Computed values

Task: estimate the PET-OMat-S (machine-learned potential) result for monoclinic ordered InSb₀.₆As₀.₄ (space group C2).
Answer: formation energy -0.15 eV per atom

Task: estimate the PBEsol+DMFT result for tetragonal MgCuZn₂O₄ (space group I4̄2m) (under an applied pressure of 6 GPa).
Answer: largest lasting moment of a d shell in the paramagnet 0.942 μB and largest instantaneous moment of a d shell 0.975 μB